The (112̄0) surface plane of MgCdS₂ in P3m1, trigonal (8.2 Å slab) was studied in PBEsol, where its surface energy γ equals 0.53 J m-2.
The (0001) surface of TaSi in P63/mmc (14.8 Å film) was studied in PET-OMat-S (machine-learned potential), where its surface energy γ equals 1.35 J m-2.
Within r²SCAN, the (100) surface of lautite (CuAsS) in Pnma (22.5 Å film) is found to have a surface energy γ of 0.46 J m-2.
The (010) surface of ZrTiSi2 in Pmn21 (6.7 Å film) was studied in PET-OMAD-S (machine-learned potential), where its surface energy γ equals 2.46 J m-2.
The (001) surface plane of Co₃Al₄ in C2/m, monoclinic (13.5 Å slab) was studied in MACE-MPA-0 (machine-learned potential), where its surface energy γ equals 1.56 J m-2.
Within PET-OMAD-S+D3(BJ) (machine-learned potential), the (110) surface plane of CaBrCl in P2/m, monoclinic (7.1 Å slab) is found to have a surface energy γ of 0.41 J m-2.
The (010) surface plane of ScCoSi in Pnma, orthorhombic (7.9 Å slab) was studied in PBE (remark: doubtful: it includes the strain energy of another functional's geometry), where its surface energy γ equals 2.22 J m-2.
Within AM05, the (100) surface plane of FeCoPd in I4mm, tetragonal (4.2 Å slab) (remark: doubtful: it includes the strain energy of another functional's geometry) is found to have a surface energy γ of 2.37 J m-2.
The (110) surface plane of GeAlAsSe in P4/mmm, tetragonal (5.5 Å slab) was studied in optB88-vdW (remark: doubtful: it includes the strain energy of another functional's geometry), where its surface energy γ equals 0.36 J m-2.
The (110) surface plane of TiVSi₄ in F222, orthorhombic (8.1 Å slab) was studied in PBE, where its surface energy γ equals 2.30 J m-2.
The (101) surface plane of Zr₂Ni in I4/mcm, tetragonal (6.0 Å slab) was studied in PET-OMat-S (machine-learned potential), where its surface energy γ equals 1.64 J m-2.
Within PBE, the (001) surface plane of Hf₂TaC₃ in I4/mmm, tetragonal (20.4 Å slab) (remark: doubtful: it includes the strain energy of another functional's geometry) is found to have a surface energy γ of 1.70 J m-2.